First-principles data

PBE run on Li4ZrS3O (Cmc21), +0.8% uniaxial strain along [100] finished: volume = 17.8 Å³/atom